| Formula | Symmetry | Case | Theory | Remark | Electron affinity [eV] |
|---|---|---|---|---|---|
| SiGe(0001) | #187 | 12.9 Å film with H-terminated surfaces | LDA | - | 3.8 |
| Zn2SeTe(110) | #122 | 18.6 Å thick film | HSE06 | - | 3.5 |
| NbS2F2 | #2 | free-standing 2D crystal, 1-layer | rVV10 | - | 4.0 |
| KCO2H(100) | #63 | 11.7 Å thick film | HSE06 | - | 1.6 |
| Rb2CuAuCl6 (rubidium copper gold chloride) | #139 | (100) surface plane, 3.5 Å thick film | r2SCAN+D3(BJ) | - | 5.2 |
| Ga2Al3As3Sb2 | Imm2 | (010) surface, 8.3 Å film | PBEsol | - | 4.2 |
| MgCuAs (magnesium copper arsenide) | - | (11-20)-oriented film, slab thickness of about 8 Å, indexed in the ordered cell, Mg atoms nearest the surface replaced with Zn | HSE06 | - | 4.3 |
| YScCS(11-20) | #160 | 5.3 Å thick film | r²SCAN | - | 2.9 |
| SbSeCl | P63mc | sheet, 3 layers | HSE06+D3 | doubtful | 6.7 |
| AsSeCl | #12 | free-standing 2D crystal, 1-layer | r2SCAN+D3(BJ) | - | 4.9 |
| BeZnTe2 | Pna21 | (010) surface, 16.5 Å film | HLE17 | - | 3.8 |
| InAlAsSb(100) | #31 | 10.8 Å thick film | SG4 | - | 3.8 |
| Mg3ZnO4 | P4/nmm | (100) surface, 7.5 Å film | rVV10 | - | 3.7 |
| Zn5S2SeTe2(11-20) | #160 | 4.0 Å thick film | LDA | - | 3.1 |
| Sc2AsSb(110) | #123 | 11.2 Å thick film | r²SCAN | - | 4.4 |
| NiGeO3(0001) | #148 | 4.5 Å thick film | HSE06 | - | 2.2 |